First-principles data

amorphous Ga-Zn-O with Ga:Zn = 5:1, O atom (bonded to 3 Ga at 1.84 to 1.94 Å), pristine, quenched model 2 / r²SCAN with semicore states (remark: such values missed their lab check; a learned potential made the glass) / NQCC C_Q for ¹⁷O 4.40 MHz
amorphous 2:1:1 indium-gallium-zinc oxide, O atom (bonded to 1 In and 2 Ga; 3.93 Å from the defect) at an O vacancy holding one H (charge +1; as H on metal; the missing O was bonded to 3 In and 1 Zn; nearest metals In at 1.9 Å, In at 2.2 Å, In at 2.3 Å, Ga at 3.5 Å and Zn at 3.5 Å) / DFT-r2SCAN (remark: such values missed their lab check; a learned potential made the glass; includes a lasting rearrangement of the glass) / NQCC C_Q for ¹⁷O 5.69 MHz / η_Q 0.25
amorphous In-Zn-O with In:Zn = 2:1, O atom (bonded to 4 In; 3.12 Å from the defect) at an O vacancy (charge +2; the missing O was bonded to 3 In and 1 Zn; nearest metals Zn at 1.9 Å, In at 2.3 Å, In at 2.6 Å, In at 2.7 Å and In at 3.2 Å) / HSE06 on r²SCAN geometries (remark: such values missed their lab check; a learned potential made the glass) / NQCC C_Q for ¹⁷O -1.79 MHz
InGaZnO4 in a low-density amorphous state at 5.53 g/cm³, O atom (bonded to 1 In, 1 Ga and 1 Zn; 3.73 Å from the defect) at an O vacancy holding one H (charge +1; as H on metal; the missing O was bonded to 3 In and 1 Ga; nearest metals Ga at 1.9 Å, In at 2.3 Å, In at 2.4 Å, In at 2.5 Å and In at 3.0 Å) / DFT-r2SCAN (remark: such values missed their lab check; a learned potential made the glass) / NQCC C_Q for ¹⁷O 5.55 MHz / η_Q 0.73
amorphous 4:2:3 indium-gallium-zinc oxide, O atom (bonded to 2 In, 1 Ga and 1 Zn at 1.85 to 2.21 Å), pristine, quenched model 5 / r²SCAN with semicore states (remark: such values missed their lab check; a learned potential made the glass) / NQCC C_Q for ¹⁷O 2.48 MHz
amorphous 2:1:2 indium-gallium-zinc oxide, O atom (bonded to 3 In; to 3 In and 1 Ga without the defect; 2.86 Å from the defect) at an O vacancy (charge +2; the missing O was bonded to 2 In and 2 Zn; nearest metals In at 2.4 Å, Zn at 2.7 Å, In at 2.8 Å, Zn at 3.2 Å and In at 3.6 Å) / LAK on r²SCAN geometries (remark: such values missed their lab check; a learned potential made the glass; includes a lasting rearrangement of the glass) / NQCC C_Q for ¹⁷O 3.98 MHz
amorphous 5:1:6 indium-gallium-zinc oxide, O atom (bonded to 2 In and 1 Zn; to 2 In and 2 Zn without the defect; 2.16 Å from the defect) at an O vacancy (charge +2; the missing O was bonded to 1 In, 1 Ga and 1 Zn; nearest metals Zn at 2.4 Å, Ga at 2.7 Å, In at 2.8 Å, Zn at 3.2 Å and Zn at 3.3 Å) / DFT-r2SCAN (remark: such values missed their lab check; a learned potential made the glass) / NQCC C_Q for ¹⁷O 4.45 MHz / η_Q 0.65
amorphous form of Ga2O3, O atom (bonded to 3 Ga at 1.81 to 2.05 Å), pristine, quenched model 1 / HSE06 on r²SCAN geometries (remark: such values missed their lab check; a learned potential made the glass) / NQCC C_Q for ¹⁷O 5.36 MHz
amorphous In-Ga-O with In:Ga = 1:5, O atom (bonded to 3 Ga; 2.65 Å from the defect) at an O vacancy (charge +2; the missing O was bonded to 3 Ga; nearest metals Ga at 2.1 Å, Ga at 2.6 Å, Ga at 2.7 Å, Ga at 3.1 Å and Ga at 3.4 Å) / DFT-r2SCAN (remark: such values missed their lab check; a learned potential made the glass; includes a lasting rearrangement of the glass) / NQCC C_Q for ¹⁷O 4.73 MHz / η_Q 0.80
amorphous In-Zn-O with In:Zn = 1:1, O atom (bonded to 4 In; 3.34 Å from the defect) at an O vacancy holding two H (charge +2; as one H on metal and a hydroxyl; the missing O was bonded to 4 In; nearest metals In at 2.0 Å, In at 2.1 Å, In at 2.4 Å, In at 2.6 Å and In at 3.5 Å) / DFT-r2SCAN (remark: such values missed their lab check; a learned potential made the glass) / NQCC C_Q for ¹⁷O -2.98 MHz / η_Q 0.57
amorphous In-Ga-O with In:Ga = 3:1, O atom (bonded to 2 In and 1 Ga; 2.79 Å from the defect) at an O vacancy holding two H (charge 0; as two H on metals; the missing O was bonded to 1 In and 2 Ga; nearest metals Ga at 1.8 Å, In at 2.2 Å, Ga at 2.5 Å, Ga at 2.9 Å and Ga at 3.5 Å) / HSE06 on r²SCAN geometries (remark: such values missed their lab check; a learned potential made the glass) / NQCC C_Q for ¹⁷O 2.86 MHz
amorphous In-Ga oxide (In:Ga = 1:1), O atom (bonded to 2 In and 2 Ga; 3.21 Å from the defect) at an O vacancy (charge 0; the missing O was bonded to 3 In and 1 Ga; nearest metals Ga at 1.8 Å, In at 1.8 Å, In at 2.2 Å, In at 2.5 Å and Ga at 3.3 Å) / DFT-r2SCAN (remark: such values missed their lab check; a learned potential made the glass) / NQCC C_Q for ¹⁷O -2.06 MHz / η_Q 0.53
amorphous 1:1:2 indium-gallium-zinc oxide, O atom (bonded to 1 Ga and 2 Zn at 1.75 to 1.94 Å), pristine, quenched model 6 / DFT-r2SCAN (remark: such values missed their lab check; a learned potential made the glass) / NQCC C_Q for ¹⁷O 6.13 MHz / η_Q 0.83
amorphous 2:1:3 indium-gallium-zinc oxide, O atom (bonded to 1 In, 1 Ga and 2 Zn; 3.06 Å from the defect) at interstitial H (charge -1; as H on metal; nearest metals Zn at 1.6 Å, Zn at 1.9 Å, Zn at 2.8 Å, Zn at 3.0 Å and In at 3.1 Å) / DFT-r2SCAN (remark: such values missed their lab check; a learned potential made the glass; the structure isn't a minimum in HSE06; usually not the lowest form at this charge) / NQCC C_Q for ¹⁷O -2.57 MHz / η_Q 0.43
amorphous In-Ga-Zn oxide (In:Ga:Zn = 3:2:1), O atom (bonded to 2 In, 1 Ga and 1 Zn at 1.86 to 2.44 Å), defect-free, quenched sample 2 / LAK on r²SCAN geometries (remark: such values missed their lab check; a learned potential made the glass) / NQCC C_Q for ¹⁷O -3.46 MHz
amorphous 1:2:1 indium-gallium-zinc oxide, O atom (bonded to 1 In, 1 Ga and 1 Zn; 3.58 Å from the defect) at interstitial H (charge -1; as a hydroxyl; nearest metals Zn at 2.4 Å, Ga at 2.5 Å, Zn at 2.6 Å, Ga at 2.7 Å and Zn at 2.7 Å) / HSE06 on r²SCAN geometries (remark: such values missed their lab check; a learned potential made the glass; it may ionize in a larger cell; metals trap two of the electrons, and in HSE06 such forms are almost never as stable as charge +1) / NQCC C_Q for ¹⁷O 6.17 MHz